DFT results

V3AlN (space group Cmcm) (on the lattice of V3GaN) was studied in BEEF-vdW, where its density of states within about 0.2 eV of the Fermi energy equals 0.835 states/eV per atom.

gamma TiAl (-1% uniaxial strain along [001]) was studied in TPSS, where its density of states within about 0.2 eV of the Fermi energy equals 0.884 states/eV per atom and its average electron speed at the Fermi level equals 3.737 10⁵ m/s.

Within rev-vdW-DF2, FeCl2F6 (space group R-3) (at 1.5 GPa) is found to have a density of states within about 0.2 eV of the Fermi energy of 0.560 states/eV per atom, an electron spin polarization in an energy window around EF of 96.47 % and a maximum local spin moment of 2.218 Bohr magnetons.

Within r2SCAN, FeIr2Al3 (space group P4/mmm) (remark: doubtful: the average over energy may be far from the value at the Fermi level itself, and can even change the other way) is found to have a density of states within about 0.2 eV of the Fermi energy of 0.330 states/eV per atom.

Within vdW-DF, TiW2Mn (space group P4/nmm) (-1.2% biaxial strain in the (001) plane) is found to have a density of states within about 0.2 eV of the Fermi energy of 0.607 states/eV per atom.

Within SCAN, VCrFe4 (space group F-43m) (remark: doubtful) is found to have a density of states within about 0.2 eV of the Fermi energy of 0.381 states/eV per atom, an electron spin polarization in an energy window around EF of 29.45 % and a maximum local spin moment of 3.192 Bohr magnetons.

Within r2SCAN, Ag3Pd3Sn2 (space group R3m) (+2.25% shear strain between [0001] and [1-100]) is found to have a density of states within about 0.2 eV of the Fermi energy of 0.309 states/eV per atom, an E_strained − E_unstrained of 0.606 meV/atom and a shear stress of 0.486 GPa.

Co3CuAl4 (space group P2/m) was studied in mBEEF, where its density of states within about 0.2 eV of the Fermi energy equals 0.477 states/eV per atom.

Within LDA, In3Se (space group R-3m) is found to have a density of states within about 0.2 eV of the Fermi energy of 0.394 states/eV per atom and an average electron speed at the Fermi level of 9.012 10⁵ m/s.

Within r2SCAN+D3(BJ), 6R-TaS2 (space group R3m) (+1.2% shear strain between [11-20] and [0001]) is found to have a density of states within about 0.2 eV of the Fermi energy of 0.563 states/eV per atom, an E_strained − E_unstrained of 0.135 meV/atom and a shear stress of 0.201 GPa.

Within rMS-RPBEl, Fe4AuGeC2 (space group P-6m2) is found to have a density of states within about 0.2 eV of the Fermi energy of 0.534 states/eV per atom, an electron spin polarization in an energy window around EF of -57.97 % and a maximum local spin moment of 1.796 Bohr magnetons.

Within r2SCAN, TaW3C2N2 (space group Cm) (-0.8% uniaxial strain along [001]) is found to have a density of states within about 0.2 eV of the Fermi energy of 0.205 states/eV per atom, an E_strained − E_unstrained of 1.381 meV/atom and a tension-positive uniaxial stress of -5.289 GPa.

Mn2Sn (space group P-62m) (no spin) was studied in r2SCAN, where its density of states within about 0.2 eV of the Fermi energy equals 1.499 states/eV per atom.

Within LDA (VWN), PdF2 (space group Fm-3m) is found to have a density of states within about 0.2 eV of the Fermi energy of 1.836 states/eV per atom and an average electron speed at the Fermi level of 1.709 10⁵ m/s.

Within HSE06, Ca2Al3Ga5 (space group Amm2) (+3% biaxial strain in the (010) plane) is found to have a density of states within about 0.2 eV of the Fermi energy of 0.191 states/eV per atom.

Y3Ru2Al (space group P4/mmm) was studied in LDA, where its density of states within about 0.2 eV of the Fermi energy equals 0.524 states/eV per atom.